Calculated properties

formula; space group; theory; result
LaPd5; P6/mmm, no. 191; r2SCAN; "elastic shear modulus 46.4 GPa; elastic modulus (E) 125 GPa; Poisson's coefficient ν 0.35; ρ_calc 10.1 g/cc; bulk modulus −V(∂P/∂V) 140 GPa; universal elastic anisotropy (AU) 0.05"
Ag2AuIn; F-43m, no. 216; r2SCAN; DOS at the Fermi level (SOC included) 0.26 per eV per atom
FeScIrO6; P-31c; r²SCAN+U; "average QTAIM atomic volume of Fe 7.8 Å³; average QTAIM atomic volume of Sc 8.1 Å³; average QTAIM atomic volume of Ir 10.6 Å³; average QTAIM atomic volume of O 11.9 Å³"
LaNi2Au3; P6/mmm, no. 191; r2SCAN; "reflectivity for light of wavelength 450 nm 57 %; reflectivity for light of wavelength 550 nm 57 %; reflectivity for light of wavelength 633 nm 64 %; reflectivity for light of wavelength 650 nm 65 %"
Mn6Ni16Si7 G-phase; -; r2SCAN; "unscreened Drude plasma energy 1.90 eV; plasmonic FOM (−Re ε/Im ε) at 633 nm 0.08; solar energy absorption of an opaque layer 41 %; visible light transmittance of a 10 nm film 23 %; absorptive part ε2 of the interband dielectric function averaged from 800 to 2500 nm 40"
C14H14F3NO3; P-1, no. 2; r²SCAN+rVV10 shifted to the HSE06 gap; "calculated absorption threshold measured from the band-gap energy 0.10 eV; direct absorption onset at α = 10 μm⁻¹ 2.94 eV; direct-transition absorption coefficient α(589 nm) 0.00 per μm; maximum theoretical PV efficiency for a 0.5-micrometer-thick absorber (direct absorption only) 4.6 %"
YTi(PO4)2; C2, no. 5; r²SCAN+U shifted to the HSE06 gap; "RI at 589 nm (along b) 1.73; n (λ = 589 nm, E at 32° to c) 1.76; refractive index at 589 nm for light polarized at 34° to a 1.82"
MgFeRh4Ga2; P4/mmm, no. 123; r2SCAN; magnetization M 0.56 μB per atom
ScMg3Rh4; R-3m; r2SCAN; "average QTAIM atomic volume of Sc 9.7 Å³; average QTAIM atomic volume of Mg 5.2 Å³; average QTAIM atomic volume of Rh 24.0 Å³"
LiInCr4O8; F-43m, no. 216; r²SCAN+U; volume per atom 10.7 Å³ per atom
WFeIr2; Pmmm; r2SCAN; g(EF) 0.58 per eV per atom
VPO4; Pnma, no. 62; r²SCAN+U; "electron mass parallel to the c-axis 3.6 m_0; electron effective mass along the b axis 13 m_0"